DFT results

Re(0001)/rhombohedral perovskite-type LaAlO3(10−14) was studied in r²SCAN+rVV10 with HSE06 band edges, where its electron barrier equals 1.55 eV.
Within r²SCAN+rVV10 with HSE06 band edges, the single-layer HfSe2/Cu(111) interface (remark: this method failed a lab check: a barrier's change between two contacts, against spectra) is found to have an electron barrier of 0.171 eV and a hole barrier of 0.965 eV.
PdAs2(100) deposited on ZnGa2Te4(100) was studied in r²SCAN+rVV10 with HSE06 band edges (remark: this method failed a lab check: a barrier's change between two metals on one substrate), where its electron barrier equals 1.04 eV and its hole barrier equals 0.504 eV.
Experiment gives Co on CdTe a Schottky barrier for electrons of 0.7 eV (single crystal, n-type, chemically etched (Br in methanol) surface, approximate, I-V). Co on CdTe(001) was studied in r²SCAN with HSE06 band edges (remark: this method failed a lab check: a barrier's change between two contacts on one III–V crystal; this method failed a lab check: a barrier's change between two nitrides or other such compounds on Si or Ge), where its electron barrier equals 0.909 eV and its hole barrier equals 0.334 eV.
CoAl(110) deposited on CuAlTe2(103), fit 4 was studied in r²SCAN+rVV10 with HSE06 band edges (remark: this method failed a lab check: a barrier's change between two metals on one substrate), where its electron barrier equals 1.60 eV and its hole barrier equals 0.514 eV.
Within r²SCAN+rVV10 with HSE06 band edges, ThN(100) deposited on Ba3TiS5(001) (remark: this method failed a lab check: a barrier's change between two metals on one substrate) is found to have an electron barrier of 0.163 eV and a hole barrier of 2.04 eV.
HfRu(110) deposited on RbNdO2(10-14) was studied in r²SCAN+rVV10 with HSE06 band edges (remark: this method failed a lab check: a barrier's change between two metals on one substrate; 4f levels left out), where its electron barrier equals 1.30 eV and its hole barrier equals 3.49 eV.
Within r²SCAN+rVV10 with HSE06 band edges, Rh(110) deposited on LaGaO3(001) (remark: this method failed a lab check: a barrier's change between two metals on one substrate) is found to have an electron barrier of 2.42 eV and a hole barrier of 3.08 eV.
the single-layer ZrSe2/Td-WTe2 interface was studied in r²SCAN+rVV10 with HSE06 band edges (remark: this method failed a lab check: a barrier's change between two contacts, against spectra), where its electron barrier equals 0.223 eV and its hole barrier equals 0.819 eV.
FeCo(110) deposited on rhombohedral BaTiO3(11-20) was studied in r²SCAN+rVV10 with HSE06 band edges (remark: this method failed a lab check: a barrier's change between two metals on one substrate), where its electron barrier equals 0.243 eV and its hole barrier equals 3.42 eV.
P42/mnm IrO2(100) on Pnma NdRhO3(100) was studied in r²SCAN+rVV10 with HSE06 band edges (remark: this method failed a lab check: a barrier's change between two metals on one substrate; 4f levels left out), where its electron barrier equals 0.450 eV and its hole barrier equals 1.81 eV.
Within r²SCAN+rVV10 with HSE06 band edges, Al(100) deposited on ScAlCO(01-12) (remark: this method failed a lab check: a barrier's change between two metals on one substrate) is found to have an electron barrier of 0.504 eV and a hole barrier of 0.665 eV.